Calculated properties

compound  symmetry  method  max. atomic spin moment ms [μB]
HfCo2O5  #63  PBE+U  3.080
ScCoSn  Pnma  DFT (PBE)  0.000